{"formula": "Ag2CrS3", "sg": "No. 36", "xc": "r²SCAN+rVV10", "enthalpy of formation [eV atom⁻¹]": -0.35}
{"formula": "HfBe3B2", "sg": "No. 191", "xc": "DFT-r2SCAN", "enthalpy of formation [eV atom⁻¹]": -0.16}
{"formula": "VRe", "sg": "No. 221", "xc": "DFT-r2SCAN", "enthalpy of formation [eV atom⁻¹]": -0.44}
{"formula": "BiMnO3", "sg": "No. 7", "xc": "r²SCAN+U+rVV10", "enthalpy of formation [eV atom⁻¹]": -1.68}
{"formula": "BaCr2Te4", "sg": "P21/m", "xc": "DFT-r2SCAN", "enthalpy of formation [eV atom⁻¹]": -0.91}
{"formula": "LiHoO2", "sg": "No. 141", "xc": "optB86b-vdW", "enthalpy of formation [eV atom⁻¹]": -3.10}
{"formula": "Cs2CdBr2Cl2", "sg": "No. 139", "xc": "r²SCAN+rVV10", "enthalpy of formation [eV atom⁻¹]": -1.85}
{"formula": "LuBN2", "sg": "R-3c", "xc": "r²SCAN+rVV10", "enthalpy of formation [eV atom⁻¹]": -1.70}